DFT results

With r²SCANh, we obtain for Ag4MnIr3S8O32 (P-1, no. 2) a maximum magnetic moment on an individual atom of 4.22 μB and a μ_0M_s of 0.11 T.
With HSEsol, we obtain for MoAl35N36 (P3m1, no. 156) (remark: the magnetic order is undecided) a maximum magnetic moment on an individual atom of 0.46 μB and a μ_0M_s of 0.02 T.
Calculations on IrNiU (Imma, no. 74) with DFT (r2SCAN) yield a maximum magnetic moment on an individual atom of 1.89 μB, a μ_0M_s of 0.45 T, a modulus of the electron spin polarization P(EF) of 54 % and an energy change from FM to the most stable non-FM ordering of 30 meV per magnetic atom.
With DFT (r2SCAN), we obtain for Cr2Ta2C3 (R-3m, no. 166) a maximum magnetic moment on an individual atom of 1.92 μB, a μ_0M_s of 0.00 T, a modulus of the electron spin polarization P(EF) of 0.00 % and an energy change from FM to the most stable non-FM ordering of -130.9 meV per magnetic atom.
Calculations on Cu6CaO6F2 (R-3m, no. 166) with DFT (r2SCAN) yield a maximum magnetic moment on an individual atom of 0.45 μB, a μ_0M_s of 0.00 T, a modulus of the electron spin polarization P(EF) of 100 % and an energy change from FM to the most stable non-FM ordering of -31 meV per magnetic atom.
With r²SCAN+rVV10, we obtain for Cr2NbO8 (C2/m) (remark: the magnetic order is undecided) a maximum magnetic moment on an individual atom of 0.33 μB, a μ_0M_s of 0.08 T, a modulus of the electron spin polarization P(EF) of 81 % and an energy change from FM to the most stable non-FM ordering of 0.0 meV per magnetic atom.
Calculations on V2TiO4 (Fd-3m, no. 227) with r²SCAN+U+rVV10 yield a maximum magnetic moment on an individual atom of 2.12 μB, a μ_0M_s of 0.00 T and an energy change from FM to the most stable non-FM ordering of -218 meV per magnetic atom.
With DFT (r2SCAN), we obtain for InY2 (P6_3/mmc, no. 194) a maximum magnetic moment on an individual atom of 0.35 μB, a μ_0M_s of 0.12 T, a modulus of the electron spin polarization P(EF) of 77 % and an energy change from FM to the most stable non-FM ordering of 10 meV per magnetic atom.
Calculations on TlY3 (Pm-3m, no. 221) with DFT (r2SCAN) yield a maximum magnetic moment on an individual atom of 0.43 μB, a μ_0M_s of 0.19 T, a modulus of the electron spin polarization P(EF) of 71 % and an energy change from FM to the most stable non-FM ordering of 16 meV per magnetic atom.
Calculations on AlBa4Si3 (Pmm2, no. 25) with DFT (r2SCAN) (remark: the magnetic order is undecided) yield a maximum magnetic moment on an individual atom of 0.10 μB, a μ_0M_s of 0.03 T and a modulus of the electron spin polarization P(EF) of 34 %.
Calculations on Ca2MnO4 (Cmce) with r²SCAN+rVV10 yield a maximum magnetic moment on an individual atom of 2.37 μB, a μ_0M_s of 0.00 T and an energy change from FM to the most stable non-FM ordering of -50 meV per magnetic atom. In the lab, Ca2MnO4 (K2NiF4 type) shows an ordered moment of 2 μB (for Mn, neutron diffraction).
Calculations on Zr3VP8O28 (P1, no. 1) with DFT (r2SCAN) (remark: the magnetic order is undecided) yield a maximum magnetic moment on an individual atom of 0.79 μB, a μ_0M_s of 0.02 T and an energy change from FM to the most stable non-FM ordering of 0.0 meV per magnetic atom.
Calculations on Al16Pd7Sc6 (Fm-3m, no. 225) with DFT (r2SCAN) (remark: the magnetic order is undecided) yield a maximum magnetic moment on an individual atom of 0.28 μB, a μ_0M_s of 0.08 T, a modulus of the electron spin polarization P(EF) of 12 % and an energy change from FM to the most stable non-FM ordering of 0.0 meV per magnetic atom.
Calculations on NbIn31S32 (Cm, no. 8) with DFT (r2SCAN) (remark: the magnetic order is undecided) yield a maximum magnetic moment on an individual atom of 1.11 μB, a μ_0M_s of 0.01 T and an energy change from FM to the most stable non-FM ordering of 0.0 meV per magnetic atom.
With DFT (r2SCAN), we obtain for IrIn32S31 (Cm, no. 8) a maximum magnetic moment on an individual atom of 0.18 μB, a μ_0M_s of 0.00 T and an energy change from FM to the most stable non-FM ordering of -6 meV per magnetic atom.
With DFT (r2SCAN), we obtain for Co2MgLa2 (Cmmm, no. 65) a maximum magnetic moment on an individual atom of 1.60 μB, a μ_0M_s of 0.00 T, a modulus of the electron spin polarization P(EF) of 0.00 % and an energy change from FM to the most stable non-FM ordering of -27 meV per magnetic atom.
With DFT (r2SCAN), we obtain for NbEu3O6 (P2_1/c, no. 14) (remark: the magnetic order is undecided) a maximum magnetic moment on an individual atom of 6.49 μB, a μ_0M_s of 1.63 T and an energy change from FM to the most stable non-FM ordering of 4 meV per magnetic atom.
Calculations on VGaO3 (P-1, no. 2) with r²SCAN+U yield a maximum magnetic moment on an individual atom of 1.50 μB, a μ_0M_s of 0.00 T and an energy change from FM to the most stable non-FM ordering of -12 meV per magnetic atom.
With r²SCAN+rVV10, we obtain for CdCe2Sb4 (P-4m2, no. 115) a maximum magnetic moment on an individual atom of 0.93 μB, a μ_0M_s of 0.00 T, a modulus of the electron spin polarization P(EF) of 0.00 % and an energy change from FM to the most stable non-FM ordering of -7 meV per magnetic atom.
With r²SCAN+U, we obtain for TiNi7Bi16O48 (C2/m, no. 12) (remark: the magnetic order is undecided) a maximum magnetic moment on an individual atom of 1.70 μB, a μ_0M_s of 0.03 T, a modulus of the electron spin polarization P(EF) of 1 % and an energy change from FM to the most stable non-FM ordering of -12 meV per magnetic atom.
With DFT (r2SCAN), we obtain for LuMn2Si2 (I4/mmm) a maximum magnetic moment on an individual atom of 2.34 μB, a μ_0M_s of 0.00 T, a modulus of the electron spin polarization P(EF) of 0.00 % and an energy change from FM to the most stable non-FM ordering of -32 meV per magnetic atom.
Calculations on CrCuAs2S6 (C2, no. 5) with r²SCAN+rVV10 (remark: the magnetic order is undecided) yield a maximum magnetic moment on an individual atom of 2.73 μB, a μ_0M_s of 0.00 T and an energy change from FM to the most stable non-FM ordering of 0.0 meV per magnetic atom.
With DFT (r2SCAN), we obtain for Al20Cr2Pr (Fd-3m, no. 227) (remark: 4f moments left out) a maximum magnetic moment on an individual atom of 1.76 μB, a μ_0M_s of 0.10 T, a modulus of the electron spin polarization P(EF) of 2 % and an energy change from FM to the most stable non-FM ordering of 48 meV per magnetic atom.
With r²SCAN+rVV10, we obtain for rock-salt cobalt(II) oxide (Fm-3m, no. 225) a maximum magnetic moment on an individual atom of 2.50 μB and a μ_0M_s of 0.00 T. When it is measured, the ordered moment is 3.8 μB (for Co, bulk).